Calculated properties

Crystal, Symmetry, System, Theory, Remark, Result
bixbyite In2O3, Ia-3, "N on O's site next to a vacancy of O, net spin 1 μB at charge +2 and 0 μB at charge +1, in a metastable form at charge +1", DD-r2SCAN, "one charge is never the lowest (negative U); the host also self-traps holes; such barriers missed their lab check, and real ones can be far lower", classical capture barrier from the configuration-coordinate curves (hole capture at charge +1) 0.24 eV; Marcus capture barrier (hole capture at charge +1) 0.13 eV
monoclinic HfO2, P21/c, "Y on Hf's site next to a vacancy of O, on the O site with 3 Hf neighbours at a mean 2.08 Å, net spin 0 μB at charge +1 and 1 μB at charge 0, in a metastable form at charge 0", hybrid DFT (HSE06), "the host also self-traps holes; such barriers missed their lab check, and real ones can be far lower", classical capture barrier from the configuration-coordinate curves (hole capture at charge 0) 1.74 eV; Marcus capture barrier (hole capture at charge 0) 1.32 eV